{"compound": "In-Ga-Zn oxide (amorphous, 4:1:1 metal atomic ratio)", "system": "hydroxyl's O at interstitial H (charge -1; with two electrons trapped on metals)", "method": "HSE06 ΔSCF on r²SCAN geometries", "remark": "a learned potential made the glass; without the cell's charged background, about 0.2 eV higher per unit of positive charge; some sites may ionize in a larger cell; some sites aren't minima in HSE06; some sites include a lasting rearrangement of the glass; most sites are probably less stable than at charge +1", "mean O 1s core-level binding-energy shift over 16 sites (relative to the O mean in the defect-free film) [eV]": 1.07, "O 1s core-level binding energy shift relative to the O average in the defect-free film (minimum over 16 sites) [eV]": 0.40, "highest of 16 site-resolved oxygen 1s binding-energy shifts, with the oxygen mean in the defect-free film taken as zero [eV]": 2.01, "average O 1s chemical shift for oxygen bonded to 2 In (3 sites, relative to the mean oxygen binding energy in the defect-free film) [eV]": 1.13, "relative O 1s binding energy (O mean in the defect-free film set to zero), mean across the 3 sites with 2 In + 1 Zn coordination [eV]": 0.61, "average O 1s chemical shift for oxygen bonded to 3 In (4 sites, relative to the mean oxygen binding energy in the defect-free film) [eV]": 1.25}
{"compound": "amorphous In-Ga oxide (In:Ga = 1:1)", "system": "O atom (neighbours Ga at 1.86 Å (which has 5 O), In at 2.05 Å (5 O), In at 2.24 Å (6 O)), defect-free, quenched sample 3", "method": "LAK ΔSCF on r²SCAN geometries", "remark": "not checked against measurements; a learned potential made the glass", "O 1s core-level shift (CLS) from the mean O binding energy in the pristine film [eV]": -0.26}
{"compound": "Ir(111)-(2×2)-O (θ = 1/4, fcc sites)", "system": "O atom (in C5MoO5; bonded to C; O-C 1.15 Å; one of 2 alike) of reacted Mo(CO)6 (split into C5MoO5 (on Ir and O) and CO (on Ir)), at a coverage of 0.98/nm²", "method": "PBEsol ΔSCF on r²SCAN+rVV10 geometries", "remark": "not checked against measurements; other products may be lower", "O 1s XPS chemical shift (work function of the adsorbate-free surface added) from O bound to C in gas-phase molybdenum hexacarbonyl [eV]": -2.22}
{"compound": "low quartz (SiO₂)", "system": "complex of the hydrogen interstitial and germanium replacing silicon (Hᵢ–Ge_{Si}), charge -1, atom: O with 1 Si at 1.59 Å and 1 Ge at 1.89 Å, 1.7 Å from the defect", "method": "PBEsol ΔSCF on r²SCAN geometries", "remark": "such values missed their lab check", "O 1s binding energy shift with respect to the pristine bulk [eV]": -2.85}
{"compound": "amorphous InGa₃Zn₂O₈ capped with amorphous Al₂O₃", "system": "O atom (bonded to 3 Al at 1.77 to 1.86 Å; 3.3 Å from the defect's centre; 2.4 Å into the amorphous Al2O3 from the interface) at an O vacancy with added 2 H (charge +2; 0.9 Å into the amorphous InGa3Zn2O8 from the interface) in a stack", "method": "HSE06 ΔSCF", "remark": "atoms' shifts narrowly missed their lab check; one small model of the interface; includes a wider rearrangement of the stack", "XPS binding-energy shift of O 1s from the same atom's defect-free value [eV]": 0.89}
{"compound": "In-Ga-Zn oxide (amorphous, 3:1:1 metal atomic ratio)", "system": "O atom (neighbours Ga at 1.89 Å (which has 4 O), Zn at 1.97 Å (3 O), Zn at 2.09 Å (5 O), In at 2.16 Å (5 O); 2.58 Å from the defect) at an O vacancy (charge +2; the missing O was bonded to 2 In and 2 Zn; nearest metals In at 2.2 Å, In at 2.3 Å, Zn at 2.4 Å, Zn at 2.8 Å and Zn at 3.0 Å)", "method": "r²SCAN ΔSCF", "remark": "not checked against measurements; a learned potential made the glass; without the cell's charged background, about 0.2 eV higher per unit of positive charge", "O 1s core-level shift (CLS) from the mean O binding energy in the pristine film [eV]": 1.05}
{"compound": "wurtzite ZnO", "system": "arsenic replacing zinc (As_{Zn}), charge +1, atom: O with 1 As at 1.84 Å and 3 Zn at 2.07 to 2.13 Å, 1.8 Å from the defect", "method": "r²SCAN ΔSCF", "remark": "such values missed their lab check", "O 1s binding energy shift with respect to the pristine bulk [eV]": 1.42, "initial-state O 1s binding-energy shift with respect to the pristine crystal [eV]": 1.65, "screening contribution to the O 1s binding-energy shift with respect to the pristine crystal [eV]": -0.23}
{"compound": "amorphous InGaZnO₄ capped with amorphous HfO₂", "system": "O atom (bonded to 3 Hf at 2.05 to 2.19 Å; 5.4 Å from the defect's centre; 4.1 Å into the amorphous HfO2 from the interface) at an O vacancy with added 2 F (charge 0; 0.8 Å into the amorphous HfO2 from the interface) in a stack", "method": "HSE06 ΔSCF", "remark": "atoms' shifts narrowly missed their lab check; one small model of the interface; includes a wider rearrangement of the stack; atoms move off their sites; the band offset between the layers probably has the wrong sign", "ΔE_B(O 1s) referenced to the average line position inside the a-InGaZnO₄ layer without the defect [eV]": -1.28}
{"compound": "amorphous InGaZnO₄ (a-InGaZnO₄)", "system": "O atom (neighbours Ga at 1.90 Å (which has 5 O), Zn at 2.03 Å (5 O), In at 2.08 Å (4 O); 2.6 Å from the defect) at an O vacancy holding one H (charge +1; as H on metal; the missing O was bonded to 2 In, 1 Ga and 1 Zn; nearest metals In at 2.0 Å, Zn at 2.1 Å, Ga at 2.2 Å, In at 2.8 Å and Zn at 3.2 Å)", "method": "r²SCAN ΔSCF", "remark": "not checked against measurements; a learned potential made the glass; without the cell's charged background, about 0.2 eV higher per unit of positive charge", "O 1s core-level shift (CLS) from the mean O binding energy in the pristine film [eV]": -0.19}
{"compound": "antiferrodistortive SrTiO₃", "system": "complex of the hydrogen interstitial and the strontium vacancy (Hᵢ–V_{Sr}), charge -1, atom: O with 1 H at 0.97 Å, 2 Ti at 2.11 Å and 2 Sr at 2.78 to 2.80 Å, 1.0 Å from the defect", "method": "r²SCAN ΔSCF", "remark": "such values missed their lab check", "O 1s binding energy shift with respect to the corresponding site in the pristine bulk [eV]": 2.08, "O 1s BE shift referenced to the mean over O sites in the pristine host [eV]": 2.07, "initial-state component of the oxygen 1s XPS chemical shift, referenced to the same crystallographic site in the defect-free host [eV]": 1.02, "screening contribution to the O 1s binding-energy shift with respect to the corresponding site in the pristine crystal [eV]": 1.06}
{"compound": "amorphous Si₃N₄ with NH₂ and NH surface densities of 4.3 and 4.3 nm⁻², respectively", "system": "O atom (bonded to O, and to Si of the surface) of intact adsorbed O3, at a coverage of 0.86/nm²", "method": "r²SCAN ΔSCF on r²SCAN+rVV10 geometries", "remark": "not checked against measurements; one small patch, and a learned potential made the glass; the surface is metastable, as it has a lower form; at best metastable, as a reacted form is lower; less sure, as electrons probably drifted into a level that the hole pulls down", "ΔBE(O 1s) vs. O bonded to O in O₃(g) [eV]": -5.19, "O 1s binding-energy shift due to final-state effects (relative to O bonded to O in O₃ gas) [eV]": -2.19}
{"compound": "amorphous In-Ga-Zn oxide (In:Ga:Zn = 4:2:3)", "system": "O atom (neighbours Ga at 1.82 Å (which has 4 O), In at 2.06 Å (5 O), Zn at 2.11 Å (5 O)), defect-free, quenched sample 6", "method": "r²SCAN ΔSCF", "remark": "not checked against measurements; a learned potential made the glass", "O 1s core-level shift (CLS) from the mean O binding energy in the pristine film [eV]": -0.41}
{"compound": "monoclinic HfO2", "space_group": "P21/c", "system": "interstitial H next to interstitial O, charge +1, on the O site with 3 Hf at 2.04 to 2.14 Å, atom: O with 1 H at 0.98 Å, 3 Hf at 2.19 to 2.30 Å and 2 O at 2.51 to 2.53 Å, 1.0 Å from the defect", "method": "r²SCAN ΔSCF", "remark": "such values missed their lab check", "O 1s binding energy shift with respect to the corresponding site in the pristine bulk [eV]": 2.34, "O 1s BE shift referenced to the mean over O sites in the pristine host [eV]": 2.10, "initial-state component of the oxygen 1s XPS chemical shift, referenced to the same crystallographic site in the defect-free host [eV]": 1.69, "screening contribution to the O 1s binding-energy shift with respect to the corresponding site in the pristine crystal [eV]": 0.65}
{"compound": "amorphous InGaZn₄O₇ capped with amorphous HfO₂", "system": "O atom (bonded to 2 Zn at 1.99 to 2.04 Å and 2 In at 2.22 to 2.29 Å; 6.0 Å into the amorphous InGaZn4O7 from the interface) in a stack", "method": "r²SCAN ΔSCF on HSE06 geometries", "remark": "atoms' shifts narrowly missed their lab check; one small model of the interface", "O 1s core-level shift with respect to the mean binding energy in the a-InGaZn₄O₇ interior [eV]": -0.47}
{"compound": "bare TiN(100)", "system": "O atom (bonded to H and C; donating an H bond to N) of intact adsorbed EtCOOH, coverage 0.86 per nm²", "method": "RPBE ΔSCF on r²SCAN+rVV10 geometries", "remark": "not checked against measurements; at best metastable, as a reacted form is lower; the hole is probably overscreened in this small cell", "core-level O 1s binding-energy shift (relative to O bonded to H and C in gaseous EtCOOH, after adding the adsorbate-free surface's work function) [eV]": -3.61}
{"compound": "rutile SnO₂", "space_group": "#136", "system": "complex of zinc replacing tin and tantalum replacing tin (Zn_{Sn}–Ta_{Sn}), charge -1, atom: O with 1 Ta at 1.88 Å, 1 Sn at 2.04 Å and 1 Zn at 2.30 Å, 1.9 Å from the defect", "method": "PBEsol ΔSCF on r²SCAN geometries", "remark": "such values missed their lab check", "O 1s binding energy shift with respect to the pristine bulk [eV]": -0.51}
{"compound": "a-In-Zn-O (cation ratio In:Zn = 2:1)", "system": "O atom (neighbours Zn at 2.01 Å (which has 4 O), In at 2.11 Å (5 O), In at 2.11 Å (6 O); 2.48 Å from the defect) at an O vacancy holding one H (charge -1; as H on metal; the missing O was bonded to 3 In and 1 Zn; nearest metals Zn at 1.8 Å, In at 1.8 Å, In at 2.2 Å, Zn at 2.9 Å and In at 3.2 Å)", "method": "HSE06 ΔSCF on r²SCAN geometries", "remark": "not checked against measurements; a learned potential made the glass; it may ionize in a larger cell; metals trap two of the electrons, and in HSE06 such forms are almost never as stable as charge +1; without the cell's charged background, about 0.2 eV higher per unit of positive charge", "O 1s core-level shift (CLS) from the mean O binding energy in the pristine film [eV]": -0.87}
{"compound": "amorphous In-Ga-Zn oxide (In:Ga:Zn = 1:1:2)", "system": "O atom (neighbours Ga at 1.84 Å (which has 4 O), Zn at 2.01 Å (3 O), Zn at 2.10 Å (4 O), In at 2.21 Å (6 O); 3.74 Å from the defect) at an O vacancy (charge +2; the missing O was bonded to 3 In and 1 Zn; nearest metals In at 2.1 Å, In at 2.2 Å, Zn at 2.4 Å, In at 2.8 Å and Zn at 3.5 Å)", "method": "HSE06 ΔSCF on r²SCAN geometries", "remark": "not checked against measurements; a learned potential made the glass; includes a lasting rearrangement of the glass; without the cell's charged background, about 0.2 eV higher per unit of positive charge", "O 1s core-level shift (CLS) from the mean O binding energy in the pristine film [eV]": -0.03}
{"compound": "a-Ga-Zn-O (cation ratio Ga:Zn = 1:2)", "system": "O atom (neighbours Ga at 1.93 Å (which has 4 O), Ga at 1.97 Å (4 O), Zn at 2.05 Å (4 O), Ga at 2.08 Å (4 O); 2.69 Å from the defect) at an O vacancy (charge +2; the missing O was bonded to 2 Ga and 2 Zn; nearest metals Ga at 2.1 Å, Zn at 2.4 Å, Zn at 2.8 Å, Ga at 3.0 Å and Zn at 3.4 Å)", "method": "LAK ΔSCF on r²SCAN geometries", "remark": "not checked against measurements; a learned potential made the glass; includes a lasting rearrangement of the glass; without the cell's charged background, about 0.2 eV higher per unit of positive charge", "O 1s core-level shift (CLS) from the mean O binding energy in the pristine film [eV]": 1.28}
{"compound": "a-In-Zn-O (cation ratio In:Zn = 5:1)", "system": "O atom (of a hydroxyl; neighbours Zn at 2.03 Å (which has 5 O), In at 2.15 Å (5 O), In at 2.30 Å (6 O); H at 0.966 Å; 0.97 Å from the defect) at an O vacancy holding two H (charge +2; as one H on metal and a hydroxyl; the missing O was bonded to 4 In and 1 Zn; nearest metals Zn at 2.0 Å, In at 2.3 Å, In at 2.6 Å, In at 2.7 Å and In at 2.8 Å)", "method": "r²SCAN ΔSCF", "remark": "a learned potential made the glass; without the cell's charged background, about 0.2 eV higher per unit of positive charge", "O 1s core-level shift (CLS) from the mean O binding energy in the pristine film [eV]": 1.85}
{"compound": "SiO₂/Si(110) stack (structure 2)", "system": "O atom (bonded to 2 Si at 1.64 Å with an angle of 128°; 3.6 Å from the defect's centre; 3.1 Å into the amorphous SiO2 from the interface) at a Si dangling bond (backed by three O) (charge 0; spin moment 1 μB; 3.5 Å into the amorphous SiO2 from the interface) in a stack", "method": "r²SCAN ΔSCF on HSE06 geometries", "remark": "atoms' shifts narrowly missed their lab check; one small model of the interface; the mean of any spin-split line", "ΔE_B(O 1s) referenced to the average line position inside the a-SiO₂ layer without the defect [eV]": -0.13}
{"compound": "zircon (ZrSiO₄)", "system": "zirconium vacancy (V_{Zr}), charge -2, atom: O with 1 O at 1.49 Å and 1 Si at 1.70 Å, 1.9 Å from the defect", "method": "HSE06 ΔSCF on r²SCAN geometries", "remark": "such values missed their lab check", "O 1s binding energy shift with respect to the pristine bulk [eV]": 1.74}
{"compound": "In-Ga-Zn oxide (amorphous, 5:1:3 metal atomic ratio)", "system": "O atom (neighbours Zn at 1.92 Å (which has 4 O), In at 2.04 Å (6 O), In at 2.06 Å (6 O)), quenched structure 4, no defects", "method": "LAK ΔSCF on r²SCAN geometries", "remark": "not checked against measurements; a learned potential made the glass", "O 1s core-level shift (CLS) from the mean O binding energy in the pristine film [eV]": -0.32}
{"compound": "amorphous In-Zn oxide (In:Zn = 1:1)", "system": "O atom (neighbours Zn at 2.05 Å (which has 5 O), In at 2.11 Å (4 O), In at 2.28 Å (6 O), In at 2.32 Å (4 O); 2.62 Å from the defect) at an O vacancy holding two H (charge 0; as two H on metals; the missing O was bonded to 4 In; nearest metals In at 2.1 Å, In at 2.2 Å, In at 2.2 Å, In at 2.3 Å and Zn at 3.5 Å)", "method": "HSE06 ΔSCF on r²SCAN geometries", "remark": "not checked against measurements; a learned potential made the glass", "O 1s core-level shift (CLS) from the mean O binding energy in the pristine film [eV]": 0.04}
{"compound": "amorphous InGaZn₄O₇ capped with amorphous Al₂O₃", "system": "O atom (bonded to 3 Al at 1.80 to 1.90 Å; 1.9 Å from the defect's centre; 3.8 Å into the amorphous Al2O3 from the interface) at an O vacancy (charge +2; 5.1 Å into the amorphous Al2O3 from the interface) in a stack", "method": "HSE06 ΔSCF", "remark": "atoms' shifts narrowly missed their lab check; one small model of the interface; includes a wider rearrangement of the stack; includes this model's interface dipole", "ΔE_B(O 1s) referenced to the average line position inside the a-InGaZn₄O₇ layer without the defect [eV]": 2.55}
{"compound": "amorphous In₃GaZn₂O₈ capped with amorphous Al₂O₃", "system": "O atom (bonded to 1 H at 0.98 Å, 1 Zn at 2.13 Å and 2 In at 2.20 to 2.32 Å; bonded to the added H; 7.3 Å into the amorphous In3GaZn2O8 from the interface) at an O vacancy with added 2 H (charge +4; 5.7 Å into the amorphous In3GaZn2O8 from the interface) in a stack", "method": "PBEsol ΔSCF on HSE06 geometries", "remark": "atoms' shifts narrowly missed their lab check; one small model of the interface; includes a wider rearrangement of the stack; the passivant doesn't stay bonded at the defect; the defect has rebonded away from its first site", "XPS binding-energy shift of O 1s from the same atom's defect-free value [eV]": 2.77, "contribution of initial-state effects to the oxygen 1s XPS shift compared with the same atom without the defect [eV]": 2.38, "final-state component of the O 1s CLS vs. the same atom in the defect-free cell [eV]": 0.39}
{"compound": "m-phase HfO₂(010) film between TiN(001) contacts with 3.7 added oxygen atoms per square nanometer", "system": "O atom (bonded to 2 Hf at 2.08 to 2.14 Å and 1 Ti at 2.08 Å; 2.5 Å from the defect's centre; 2.0 Å into the monoclinic HfO2(010) from the electrode's outer plane) at an O vacancy (2.0 Å into the monoclinic HfO2(010) from the electrode's outer plane) in a stack", "method": "LAK ΔSCF on r²SCAN geometries", "remark": "atoms' shifts narrowly missed their lab check; one small model of the interface; a lower structure may be missing; the shift's zero is unsure by a few tenths of an eV", "O 1s core-level shift relative to the mean binding energy 3 to 5.5 Å from the metal in defect-free monoclinic HfO₂(010) [eV]": -0.44}
{"compound": "amorphous Si2N2O with 1.7 NH2, 3.4 OH and 3.4 NH per nm²", "system": "O atom (in C2H4O; bonded to C, and to Si of the surface) of reacted MeCHO (turned into C2H6NO (with NH2 from the slab, on Si)), at a coverage of 0.85/nm²", "method": "r²SCAN ΔSCF on r²SCAN+rVV10 geometries", "remark": "not checked against measurements; one small patch, and a learned potential made the glass; the surface is metastable, as it has a lower form; other products may be lower", "core-level O 1s binding-energy shift (relative to O bonded to C in gaseous MeCHO) [eV]": -1.25, "initial-state part of the O 1s shift (relative to O bonded to C in gaseous MeCHO) [eV]": 0.36, "final-state (screening) part of the O 1s shift (relative to O bonded to C in gaseous MeCHO) [eV]": -1.61}
{"compound": "a-Ga-Zn-O (cation ratio Ga:Zn = 5:1)", "system": "O atom (neighbours Ga at 1.91 Å (which has 5 O), Ga at 1.92 Å (5 O), Zn at 2.02 Å (5 O); 2.94 Å from the defect) at an O vacancy (charge 0; the missing O was bonded to 2 Ga and 2 Zn; nearest metals Ga at 1.5 Å, Ga at 1.7 Å, Zn at 2.5 Å, Zn at 2.6 Å and Ga at 3.3 Å)", "method": "r²SCAN ΔSCF", "remark": "not checked against measurements; a learned potential made the glass", "O 1s core-level shift (CLS) from the mean O binding energy in the pristine film [eV]": -0.52}
{"compound": "Al-incorporated HfO₂/SiO₂ on Si(001)", "system": "O atom (bonded to 1 Si at 1.61 Å and 1 Al at 1.70 Å with an angle of 147°; 0.8 Å into the amorphous SiO2 from the SiO2/HfO2 interface nearest the channel's upper face) in a stack", "method": "r²SCAN ΔSCF on HSE06 geometries", "remark": "atoms' shifts narrowly missed their lab check; one small model of the interface", "O 1s core-level shift relative to the mean binding energy inside the amorphous SiO₂ on the channel's top face [eV]": -0.48}
{"compound": "a-Ga-Zn-O (cation ratio Ga:Zn = 1:5)", "system": "O atom (of a hydroxyl; neighbours Zn at 1.94 Å (which has 4 O), Zn at 2.05 Å (4 O), Zn at 2.07 Å (4 O); H at 1.003 Å; 1.0 Å from the defect) at interstitial H (charge +1; as a hydroxyl; nearest metals Zn at 2.4 Å, Zn at 2.4 Å, Zn at 2.6 Å, Zn at 2.8 Å and Zn at 2.8 Å)", "method": "HSE06 ΔSCF on r²SCAN geometries", "remark": "a learned potential made the glass; includes a lasting rearrangement of the glass; without the cell's charged background, about 0.2 eV higher per unit of positive charge", "O 1s core-level shift (CLS) from the mean O binding energy in the pristine film [eV]": 1.62}
{"compound": "a-In-Ga-O (cation ratio In:Ga = 2:1)", "system": "O atom (neighbours Ga at 1.91 Å (which has 4 O), In at 2.15 Å (4 O), In at 2.23 Å (6 O), In at 2.30 Å (5 O); 2.61 Å from the defect) at an O vacancy holding one H (charge -1; as H on metal; the missing O was bonded to 3 In and 1 Ga; nearest metals In at 1.7 Å, Ga at 2.2 Å, In at 2.2 Å, Ga at 2.5 Å and Ga at 3.5 Å)", "method": "LAK ΔSCF on r²SCAN geometries", "remark": "not checked against measurements; a learned potential made the glass; metals trap two of the electrons, and in HSE06 such forms are almost never as stable as charge +1; without the cell's charged background, about 0.2 eV higher per unit of positive charge", "O 1s core-level shift (CLS) from the mean O binding energy in the pristine film [eV]": 0.18}